DFT results

formula, symmetry, functional, result
lanthanum(III) phosphate, Pnma, DFT-r2SCAN, shortest P–O distance 1.53 angstrom; shortest La–O distance 2.45 angstrom
CrPdAu6 intermetallic, P4/mmm, DFT-r2SCAN, distance between nearest gold atoms 2.88 angstrom; shortest Cr–Au distance 2.88 angstrom; shortest Pd–Au distance 2.88 angstrom
TiTaNi6 intermetallic, P-6m2, DFT-r2SCAN, distance between nearest nickel atoms 2.46 angstrom; shortest Ta–Ni distance 2.54 angstrom; shortest Ti–Ni distance 2.54 angstrom
hafnium zinc gallium carbide Hf4ZnGaC2, P-6m2, DFT-r2SCAN, shortest Hf–C distance 2.26 angstrom; shortest Hf–Ga distance 2.93 angstrom; shortest Hf–Zn distance 2.96 angstrom
SrIrPdSn2 intermetallic, P4/nmm, DFT-r2SCAN, shortest Ir–Sn distance 2.64 angstrom; shortest Pd–Sn distance 2.69 angstrom; shortest Sr–Sn distance 3.42 angstrom
titanium vanadium phosphide TiVP, Pnma, DFT-r2SCAN, shortest V–P distance 2.37 angstrom; shortest Ti–P distance 2.53 angstrom
CoSn4, Ccce, DFT-r2SCAN, shortest Co–Sn distance 2.67 angstrom
calcium magnesium iron hydride CaMg2FeH8, P-3m1, DFT-r2SCAN, shortest Fe–H distance 1.55 angstrom; shortest Mg–H distance 1.88 angstrom; shortest Ca–H distance 2.48 angstrom
potassium cerium yttrium selenide K3CeY2Se6, C2/m, r2SCAN+rVV10, shortest Y–Se distance 2.89 angstrom; shortest Ce–Se distance 2.97 angstrom; shortest K–Se distance 3.24 angstrom
SrLaMg, I4mm, DFT-r2SCAN, shortest La–Mg distance 3.42 angstrom; shortest Sr–Mg distance 3.61 angstrom
yttrium zinc telluride Y2ZnTe, Cmcm, r2SCAN+rVV10, distance between nearest zinc atoms 2.77 angstrom; shortest Y–Zn distance 3.04 angstrom; shortest Y–Te distance 3.06 angstrom
BiClMnS2, Pnma, DFT-r2SCAN, shortest Mn–S distance 2.51 angstrom; shortest Mn–Cl distance 2.56 angstrom; shortest Bi–S distance 2.60 angstrom